| Formula | Space group | Theory | Valley splitting of the valence edge in HSE06 [meV] | Share of Rashba's pattern in the conduction edge's spins in HSE06 [%] | Share of Rashba's pattern in the valence edge's spins in HSE06 [%] |
|---|---|---|---|---|---|
| K3MgBiCN2 | P3m1 | HSE06 with spin-orbit coupling | 0.000 | 0.00 | 0.00 |